When substitutional B (Si site) at the (111) twin boundary of NiSi in the MnP structure (2.63 solute atoms/nm²) is calculated with r2SCAN, the shortest B-Si distance is 2.02 Å, the shortest B-Ni distance is 2.06 Å, the Bader charge of the B solute is -0.65 e and the expansion normal to the boundary, relative to the clean one is -0.19 Å.